Simulation summary

At the HSE06 on r²SCAN+rVV10 geometries level, m-phase Hf0.75Zr0.25O2 (P21/c) with a silicon content of 3.12% of all cations (σ = 0, single SQS configuration, Hf23Zr8SiO64) (remark: not checked against measurements) shows a top of the occupied states relative to that of the polar Pca2_1 phase, anion-aligned of 0.07 eV and a CBO with respect to the polar Pca21 phase, aligned at the anions of -0.20 eV.
At the HSE06 on r²SCAN+rVV10 geometries level, lanthanum and molybdenum co-doped tetragonal-phase ZrO2 (P42/nmc), at 6.25% and 3.12% of cation sites, respectively (σ = 0, single SQS configuration, Zr29La2MoO64) (remark: not checked against measurements) shows a top of the occupied states relative to that of the polar Pca2_1 phase, anion-aligned of -0.17 eV and a CBO with respect to the polar Pca21 phase, aligned at the anions of 0.39 eV.
At the HSE06 on r²SCAN+rVV10 geometries level, monoclinic ZrO2 (P21/c) with compensating vacancies on 3.12% of the O sites and 12.5 cat.% Al successively filling adjacent cation planes perpendicular to the b axis of the polar phase (no external stress, supercell composition Zr28Al4O62) (remark: not checked against measurements; the polar phase is strongly distorted; the monoclinic phase is strongly distorted) shows a top of the occupied states relative to that of the polar Pca2_1 phase, anion-aligned of 0.02 eV and a CBO with respect to the polar Pca21 phase, aligned at the anions of 0.13 eV.
According to HSE06 on r²SCAN+rVV10 geometries, antipolar orthorhombic (Pbca) ZrO2 with Se on 6.25% of the anion sites (stress-free, Zr32O60Se4 cell) (remark: not checked against measurements) has a top of the occupied states relative to that of the polar Pca2_1 phase, anion-aligned of 0.11 eV and a CBO with respect to the polar Pca21 phase, aligned at the anions of -0.12 eV.
According to HSE06 on r²SCAN+rVV10 geometries, monoclinic (P21/c) Hf0.5Zr0.5O2 with Sc on 3.12% of the cation sites and F on 1.56% of the anion sites (stress-free, one quasi-random Zr16Hf15ScO63F cell) (remark: not checked against measurements) has a top of the occupied states relative to that of the polar Pca2_1 phase, anion-aligned of 0.01 eV and a CBO with respect to the polar Pca21 phase, aligned at the anions of -0.27 eV.
According to HSE06 on r²SCAN+rVV10 geometries, O-deficient, Tb-doped monoclinic ZrO2 (P21/c), 18.8% of cation sites holding Tb and 4.69% of O sites empty for charge neutrality (σ = 0, single SQS configuration, Zr26Tb6O61) (remark: not checked against measurements; the polar phase is strongly distorted; a more distorted form of the stress-free polar phase is lower; 4f levels left out) has a top of the occupied states relative to that of the polar Pca2_1 phase, anion-aligned of -0.09 eV and a CBO with respect to the polar Pca21 phase, aligned at the anions of 0.07 eV.
According to HSE06 on r²SCAN+rVV10 geometries, antipolar orthorhombic (Pbca) HfO2 co-doped with 6.25 cat.% Y and 3.12 cat.% W (σ = 0, single SQS configuration, Hf29Y2WO64) (remark: not checked against measurements) has a top of the occupied states relative to that of the polar Pca2_1 phase, anion-aligned of -0.13 eV and a CBO with respect to the polar Pca21 phase, aligned at the anions of -0.06 eV.
According to HSE06 on r²SCAN+rVV10 geometries, Hf0.5Zr0.5O2 in the tetragonal P42/nmc structure with Na replacing 6.25% of the cations, charge-balanced by vacancies on 4.69% of the O sites (σ = 0, single SQS configuration, Hf15Zr15Na2O61) (remark: not checked against measurements; the tetragonal cell is distorted, and is tetragonal only on average) has a top of the occupied states relative to that of the polar Pca2_1 phase, anion-aligned of -0.17 eV and a CBO with respect to the polar Pca21 phase, aligned at the anions of 0.10 eV.
According to HSE06 on r²SCAN+rVV10 geometries, O-deficient, Ho-doped monoclinic HfO2 (P21/c), 6.25% of cation sites holding Ho and 1.56% of O sites empty for charge neutrality (σ = 0, single SQS configuration, Hf30Ho2O63) (remark: not checked against measurements; 4f levels left out) has a top of the occupied states relative to that of the polar Pca2_1 phase, anion-aligned of 0.05 eV and a CBO with respect to the polar Pca21 phase, aligned at the anions of 0.48 eV.